Computed values

[HSE06] rutile SnO2, zinc-on-tin substitution adjacent to a hydrogen interstitial defect (Zn_Sn–H_i), charge 0, spin 1/2, about C1 symmetry, nucleus: Sn with 6 O at 2.05 to 2.08 Å, 4.85 Å from the atom with the most spin (remark: the isotropic part lacks core polarization): smallest-magnitude principal value of the ¹¹⁹Sn hyperfine tensor = 10.2 MHz, principal ¹¹⁹Sn hyperfine coupling constant of intermediate magnitude = 13.3 MHz, A(¹¹⁹Sn) principal value (largest in magnitude) = 13.4 MHz